Computed values

| compound | system | method | remark | result |
|---|---|---|---|---|
| bare Si(100) p(2x2) slab with tilted dimers | one impact of a neutral 25 eV F atom, incidence: normal, aim offset: 0.1 Å from the highest Si, impact parameters: 0.10 Å (Si, top) and 1.82 Å (Si, 1.4 Å below top), slab: 0 K, depth origin: highest host atom (negative = above) | r²SCAN molecular dynamics | the pseudopotentials make the closest collision's repulsion too low; one trajectory, not a mean | substrate kinetic energy E_k at 0.6 fs 0.00 eV; substrate kinetic energy E_k at 4.4 fs 0.00 eV; substrate kinetic energy E_k at 8.2 fs 0.02 eV; substrate kinetic energy E_k at 11.8 fs 0.04 eV; substrate kinetic energy E_k at 15.6 fs 9.74 eV; substrate kinetic energy E_k at 21.2 fs 26.45 eV |
| α-quartz SiO2(0001) with 9.7 geminal silanols per nm² plus 2.8 HCl per nm² | one impact of a neutral 25 eV Ar atom, incident along the normal, on a line that passes 1.88 Å from Cl 2.1 Å above the top and 0.48 Å from H 0.6 Å above the top, slab at 0 K, depths below the host's highest atom, negative above it | r²SCAN molecular dynamics | the total energy wasn't well conserved; one trajectory, not a mean | substrate kinetic energy E_k at 365.9 fs 5.62 eV; substrate kinetic energy E_k at 446.7 fs 4.61 eV |
| β-Si3N4(0001) with 6.0 NH2/nm² and 6.0 NH/nm² after substituting F for 4.0 NH2/nm² | one impact of a neutral 25 eV Ar atom, along the surface normal, aiming point 0.1 Å from the uppermost Si atom, trajectory missing H 0.8 Å above the top by 0.54 Å and N at the top by 0.95 Å, 0 K slab, depth d > 0 below the host's highest atom, d < 0 above it | r²SCAN molecular dynamics | the total energy wasn't well conserved; one trajectory, not a mean | substrate kinetic energy E_k at 1.2 fs 0.00 eV; substrate kinetic energy E_k at 7.1 fs 0.00 eV; substrate kinetic energy E_k at 13 fs 0.03 eV; substrate kinetic energy E_k at 19.1 fs 1.12 eV; substrate kinetic energy E_k at 26.2 fs 5.01 eV; substrate kinetic energy E_k at 34.8 fs 8.63 eV |
| Mo(110)-(2×1)-O, 0.5 ML O in threefold hollow sites | one impact of a neutral 25 eV Ar atom, incident along the normal, on a line that passes 0.97 Å from Mo 0.1 Å below the top and 1.70 Å from Mo at the top, slab at 0 K, depths below the host's highest atom, negative above it | r²SCAN molecular dynamics | one trajectory, not a mean | substrate kinetic energy E_k at 148.8 fs 5.29 eV; substrate kinetic energy E_k at 316.8 fs 5.07 eV |
| bare monoclinic HfO2(-111) | one impact of a neutral 25 eV N atom, incident along the normal, on a line that passes 0.80 Å from O 1.2 Å below the top and 1.59 Å from Hf 1.2 Å below the top, slab at 0 K, depths below the host's highest atom, negative above it | r²SCAN molecular dynamics | the total energy wasn't well conserved; one trajectory, not a mean | substrate kinetic energy E_k at 0.5 fs 0.00 eV; substrate kinetic energy E_k at 3.9 fs 0.00 eV; substrate kinetic energy E_k at 7.3 fs 0.00 eV; substrate kinetic energy E_k at 10.7 fs 0.01 eV; substrate kinetic energy E_k at 14.1 fs 0.03 eV; substrate kinetic energy E_k at 18.1 fs 1.14 eV |
| unterminated amorphous InGaZnO4 | one impact of a neutral 25 eV Ar atom, normal incidence, impact parameters 1.57 Å to Ga (1.9 Å deep) and 1.76 Å to O (2.2 Å deep), slab at 0 K, depth measured from the topmost host atom, positive inward | r²SCAN molecular dynamics | one trajectory, not a mean; a learned potential made the glass | substrate kinetic energy E_k at 1.2 fs 0.00 eV; substrate kinetic energy E_k at 7.1 fs 0.00 eV; substrate kinetic energy E_k at 13 fs 0.00 eV; substrate kinetic energy E_k at 19 fs 0.02 eV; substrate kinetic energy E_k at 25.1 fs 0.14 eV; substrate kinetic energy E_k at 30.3 fs 0.82 eV |
| GaN(0001), with three Cl for every four top Ga atoms | one impact of a neutral 35 eV Ar atom, incident along the normal, on a line that passes 1.42 Å from Cl 1.8 Å above the top and 0.16 Å from Ga 0.1 Å below the top, slab at 0 K, depths below the host's highest atom, negative above it | r²SCAN molecular dynamics | the total energy wasn't well conserved; one trajectory, not a mean | substrate kinetic energy E_k at 34.6 fs 8.63 eV; substrate kinetic energy E_k at 39.3 fs 9.78 eV; substrate kinetic energy E_k at 58.1 fs 16.25 eV; substrate kinetic energy E_k at 108.5 fs 8.49 eV; substrate kinetic energy E_k at 147.5 fs 11.34 eV; substrate kinetic energy E_k at 172.2 fs 11.77 eV |